Computed values

Q: What does r2SCAN+rVV10 give for NaInCl3 (#146)?
A: The formation energy per atom is -1.6 eV per atom.

Task: estimate the r2SCAN+rVV10 result for (C2H6OS)(CH2Cl2) (#2).
Answer: S 3p orbital occupancy per atom 2.6, occupied S 3p band center relative to the valence band maximum -4.37 eV, Cl 3p orbital occupancy per atom 5.1 and occupied Cl 3p band center relative to the valence band maximum -3.07 eV

Task: estimate the r2SCAN result for Sc4C2Sb (#63).
Answer: highest spin moment in any atom-centred sphere 0.17 μ_B

Task: estimate the r2SCAN result for Sr3Ir2Ge4 (#12).
Answer: Ir 5d orbital occupancy per atom 8.3, centre of gravity of the occupied Ir 5d states with respect to the Fermi energy -2.42 eV, Ge 4s orbital occupancy per atom 1.5, centre of gravity of the occupied Ge 4s states with respect to the Fermi energy -8.66 eV, Ge 4p orbital occupancy per atom 3.1 and centre of gravity of the occupied Ge 4p states with respect to the Fermi energy -2.77 eV

Q: What does r2SCAN give for the 193Ir Mössbauer parameters of FeRhIr2 (#123)?
A: The Ir IS vs. Ir metal is 0.56 mm/s.

Q: What does r2SCAN give for Sc5PtAu4 (P4/mmm)?
A: The electronic density of states N(EF) with SO coupling is 0.58 per eV per atom.

Q: What does r2SCAN give for YMgRhIr (F-43m)?
A: The unscreened Drude plasma frequency ħω_p is 6.17 eV, the lowest plasmon energy is 13.31 eV, the negative of the ratio of the real to the imaginary part of the permittivity at 633 nm is 0.66, the solar absorptance at zero transmittance is 35 %, the visible transmittance T_vis at a film thickness of 10 nm is 34 % and the avg. Im ε_inter for λ from 800 to 2500 nm is 31.

Q: What does r2SCAN give for La8IrGa2 (C2/m)?
A: The first-neighbor distance r(La–Ir) is 3.02 Å and the first-neighbor distance r(La–Ga) is 3.19 Å.